First-principles data

B2SbAs [P-4m2]; DFT-PBEsol; computed widest band gap in the vicinity of the Fermi level 0.761 eV; computed HOMO-LUMO gap 0.761 eV
Au3Bi [Pmmn], (100) face, 9.1 Å thick film; DFT-PBE; density of electronic states g(E) within roughly 0.2 eV on either side of the Fermi level 0.369 states/eV per atom
Ba2TaZrO6 [P4/mmm], V_{Ba}⁰, supercell of 30 atoms; DFT (LDA); density of electronic states g(E) within roughly 0.4 eV on either side of the Fermi level 0.095 states/eV per atom
Ge2SiN4 [Cc], V_{Si}⁰, 28-site supercell, all Δμ = 0 relative to the elemental phases; RPBE (remark: doubtful: it includes the strain energy of another functional's geometry); formation energy E_f 9.18 eV
W2Mo2S5Se3 [P3m1], neutral W vacancy (next to 6 S), 48-atom cell; DFT-r2SCAN (remark: doubtful: the moment doesn't fit the electron count, so bands are partly filled on this k-mesh); total spin moment ms of the cell 1.363 Bohr magnetons; maximum spin magnetic moment on a single atom 0.100 Bohr magnetons
HfTa3C4 [Pm-3m], Hf_{Ta}⁰, supercell of 32 atoms; DFT-PBEsol (remark: doubtful); density of electronic states g(E) within roughly 0.4 eV on either side of the Fermi level 0.296 states/eV per atom
perovskite BaZrS3 [Pnma], (100) surface, 10.6 Å film; HSE06@PBE; computed min. direct gap 2.105 eV; vs lab value: bulk BaZrS3 (perovskite, Pnma): band gap = 1.73 eV (direct, UV-Vis and photoluminescence)
ZrO2, (101) film, about 15 Å thick, with S for the outermost O; HSE06@PBE; ionisation energy 7.71 eV
ZrSSe [P-3m1], ultrathin sheet, 3 monolayers; rev-vdW-DF2; cleavage energy 0.35 J/m^2
Au2CuSn3 [R-3c]; r2SCAN+SOC; density of electronic states g(E) within roughly 0.4 eV on either side of the Fermi level 0.328 states/eV per atom
Ti2PtNiGe2 [R3m], (11-20) face, 8.1 Å thick film; DFT-PBEsol; average nearest-neighbour interatomic distance 2.389 angstrom; z_max − z_min of the slab's atomic positions 6.165 angstrom; shortest interatomic distance 2.332 angstrom
Hf2Zr2CN3 [R3m], Bi_{Zr} (next to 3 C and 3 N), on 1 of 8 sublattice sites; DFT-PBEsol; density of electronic states g(E) within roughly 0.4 eV on either side of the Fermi level 0.275 states/eV per atom